Calculated properties

rhombohedral Pt7RhO15Cl (R3, No. 146) by B3LYP → calculated energy band gap 1.1 eV
distorted antiperovskite Ca3AsN by hybrid DFT (HSE06) → calculated min. direct gap 1.68 eV, calculated energy gap including spin-orbit interaction 1.64 eV
tetragonal KNaTlGaF6(2 1 0) surface (P4_2/mmc, No. 131) by DFT (r2SCAN) → specific surface energy 0.5 J m-2
V2Mn7Rh2Ir8 (Immm) by DFT (r2SCAN) → volume 14 Å³ per atom
rhombohedral CaFeMoSb2(PO4)6 (R3, No. 146) by r²SCAN+U → ΔH_f -2.3 eV per atom
tetragonal W2Al (P4/nmm, No. 129) by DFT (r2SCAN) → volume 15 Å³ per atom
hexagonal Pb2Sc5Zr2N6 (P6_3/mmc, No. 194), element: Pb by DFT (r2SCAN) → average screening contribution to the Pb 4f7/2 shift -0.05 eV
Hg2OCl2 (P-1) by r²SCAN+D4 → K_0 16 GPa